DFT results

CaHgO8S2 (space group P-3m1) by r2SCAN → distance to the next valence band 0.00 eV
magnesium mercury sulfide Mg4HgS5 (space group R3m) by r2SCAN → distance to the next valence band 0.00 eV
C14H15N3O4S (space group P-1) by r²SCAN+rVV10 → distance to the next valence band 0.06 eV
lithium gallium sulfide Li5GaS4 (space group P2_1/m) by r2SCAN → distance to the next valence band 0.11 eV
C5H4INO (space group Pna2_1) by r²SCAN+rVV10 → distance to the next valence band 0.00 eV
barium gallium oxide Ba2Ga2O5 (space group Imma) by r2SCAN → distance to the next valence band 0.00 eV
RbIn(SO4)2 (space group C2/m) by r2SCAN → distance to the next valence band 0.08 eV
CaI2N2Sr3 (space group Cm) by r²SCAN+rVV10 → distance to the next valence band 0.00 eV
C16H12BrN (space group C2) by r²SCAN+rVV10 → distance to the next valence band 0.01 eV
C13H13N3OS (space group P2_1) by r²SCAN+rVV10 → distance to the next valence band 0.04 eV
Ag2Br2CsI (space group P2_1/m) by r²SCAN+rVV10 → distance to the next valence band 0.12 eV
francium rubidium fluoride Fr3RbF4 (space group Cmmm) by r2SCAN → distance to the next valence band 0.00 eV
cesium potassium silver oxide CsK2AgO2 (space group I4/mmm) by r²SCAN+rVV10 → distance to the next valence band 0.00 eV
Cu2GeSe4Sr (space group Ama2) by r2SCAN → distance to the next valence band 0.24 eV
calcium titanium oxide Ca2Ti3O8 (space group C2/m) by r2SCAN → distance to the next valence band 0.11 eV
Al2AsSe4 (space group P4/nnc) by r²SCAN+rVV10 → distance to the next valence band 0.00 eV